First-principles data

Calculations on Al1 Lu1 O8 Ta2 (Imm2) with DFT-r2SCAN yield a density of 8.301 g/cm³, a mean distance to the nearest neighbour of 1.965 Å, a lattice constant a of 6.629 Å, a lattice constant b of 6.716 Å, a lattice constant c of 6.218 Å and a mean distance from the Lu site to its 6 nearest neighbours of 2.161 Å.